Calculated properties

compound & symmetry & system & functional & remark & result \\
\hline
hydrogenated amorphous silicon nitride (a-SiN:H, 20 at.% H, Si44N62H26 supercell) & - & reaction Si-N + CH3OH → Si-OCH3 + H-N of one molecule with one Si-N bond, at one 1.79 Å bond picked for a low transition state and for a low product, with the attacked Si bonded to 1 H and 3 N, and the leaving N to 1 H and 2 Si at angles of 109° and 136° to the bond & PBE0-D3(BJ) on r2SCAN+rVV10 geometries & the glass is a bond-switching model; the molecule falls apart with next to no barrier & theoretical product-state energy gap of the cell at the Gamma point 5.98 eV \\
rearranged form of amorphous SiO2 with F & - & one impact of a neutral 15 eV Ar atom, incident along the normal, aimed at a point 0.1 Å from the highest Si atom, on a line that passes 0.89 Å from F 0.8 Å above the top and 0.10 Å from Si 0.4 Å below the top, slab at 0 K, depths below the host's highest atom, negative above it & r2SCAN molecular dynamics & the total energy wasn't well conserved; one trajectory, not a mean; a learned potential made the glass & potential energy change at 89.9 fs 8.81 eV; potential energy change at 110.9 fs 8.37 eV; potential energy change at 151.5 fs 7.84 eV; potential energy change at 274.3 fs 6.15 eV \\
RuSi & Pm-3m & ruthenium self-interstitial, (Ru-Ru)_Ru dumbbell interstitial, ~⟨110⟩ orientation & PBEsol + dilute-defect thermodynamics & not checked against measurements & E_f^eff (300 °C, stoichiometric) 8.11 eV; effective formation energy at 300 °C with 0.2 at.% excess Ru 7.27 eV; effective formation energy at 300 °C with 0.2 at.% excess Si 8.96 eV \\
InGaZnO4 quenched into the amorphous state at 3 K ps⁻¹ & - & O atom (bonded to 1 In, 1 Ga and 1 Zn; 3.04 Å from the defect) at an O vacancy (charge 0; the missing O was bonded to 1 In, 1 Ga and 2 Zn; nearest metals Ga at 1.6 Å, Zn at 1.9 Å, Zn at 2.5 Å, In at 2.5 Å and Ga at 3.5 Å) & LAK on r2SCAN geometries & such values missed their lab check; a learned potential made the glass & C_Q(¹⁷O) 5.34 MHz \\